Computed values

V2Ta3C5 (C2/m)
functional: PBE
computed band-gap energy: 0.00 eV

Cu2GaAlTe4 (I-4)
functional: PET-MAD-S 1.6 (machine-learned potential)
K_0: 52 GPa

Ti5CN4 (R-3m), -2% biaxial strain in the (11-20) plane
functional: PET-OMat-S (machine-learned potential)
V/N: 9.5 A^3/atom

In2AlAs2Sb (P3m1)
functional: PBEsol
V/N: 28.5 A^3/atom

HfTaNbSi3 (I4mm)
functional: PBEsol
calculated density: 8.633 g/cc
mean nearest-neighbour distance: 2.561 angstrom
length of lattice vector a: 3.651 angstrom
c-axis lattice parameter: 15.48 angstrom
mean distance between the silicon site and the 6 closest atoms: 2.582 angstrom

FeNbS2Se2 (P-6m2)
functional: optB86b-vdW
D(E) averaged from about 0.2 eV below to about 0.2 eV above E_F: 0.695 states/eV per atom
spin polarization P close to the Fermi level: -13.60 %
maximum atom-resolved spin moment: 1.561 μB

titanium diselenide (Fm-3m), at 2 GPa
functional: HSEsol
maximum atom-resolved spin moment: 0.160 μB

beryllium (P63/mmc)
functional: PET-OMAD-S (machine-learned potential)
remark: without LO-TO splitting
highest Γ-point phonon frequency: 701 cm^-1

Heusler FeCo2In, at 9 GPa
functional: PBE
remark: doubtful
D(E) averaged from about 0.2 eV below to about 0.2 eV above E_F: 0.321 states/eV per atom
spin polarization P close to the Fermi level: 28.80 %

MoZrSe2Te2, two-dimensional crystal
functional: PBE
remark: doubtful
WF: 5.03 eV

Mo3ReS8, two-dimensional crystal, +2% biaxial strain in its plane
functional: PBE
D(E) averaged from about 0.2 eV below to about 0.2 eV above E_F: 0.286 states/eV per atom

CrTaTe4, two-dimensional crystal
functional: WC
computed band-gap energy: 0.00 eV

Pb2HfTiO6 (Fm-3m)
functional: PBE
remark: doubtful
electron effective mass: 0.81 m0

Ge5C3 (Amm2)
functional: HSE06
computed band-gap energy: 0.00 eV

CdTiPAs (R3m), +1% biaxial strain in the (0001) plane
functional: PBEsol
relative change in the (0001) interplanar spacing: -1.573 %

cuprite-type gold(I) oxide
functional: r2SCAN
calculated density: 12.85 g/cc
mean nearest-neighbour distance: 2.049 angstrom
length of lattice vector a: 4.732 angstrom
mean distance between the gold site and the 2 closest atoms: 2.049 angstrom

Heusler Rh2CuSn (Fm-3m)
functional: PBE
wavenumber of the lowest-lying optical phonon at the Brillouin zone centre (negative if imaginary): 158.3 cm^-1

Al4AsP3 (P-43m), on the lattice of Ga4AsP3
functional: GW (G₀W₀@PBE)
computed minimum direct band gap: 1.936 eV

YScSb4 (Amm2), at 1.5 GPa
functional: PBE
D(E) averaged from about 0.2 eV below to about 0.2 eV above E_F: 0.539 states/eV per atom

geikielite (magnesium titanate)
functional: HSEsol
computed band-gap energy: 5.14 eV
lab value: band gap = 3.7 eV (geikielite)

Ba2ZrHfO6 (Fm-3m)
functional: HSEsol
computed minimum direct band gap: 4.866 eV

manganese arsenide (P63/mmc), started as P63/mmc
functional: MS2
remark: doubtful: it includes the strain energy of another functional's geometry
E − E(Pnma): 10.20 meV/atom

Pb2ZrHfO6 (Pmm2), +2% biaxial strain in the (001) plane, other dimensions held
functional: rSCAN
computed minimum direct band gap: 2.761 eV

Li5TaO5 (C2/m), +1.5% uniaxial strain along [100]
functional: rVV10
E_strain: 0.819 meV/atom
uniaxial stress (tension positive): 2.043 GPa